Computed values

compound	space group	case	functional	remark	tilt of the defect C atom's oscillation direction away from the c-axis [degrees]
alpha-quartz SiO2	P3221	C on Si's site next to S on O's site, charge 0, C1 symmetry, local vibrational mode: the 2nd highest of 3, in a phonon gap	r2SCAN	may lie within the host's longitudinal optical band	87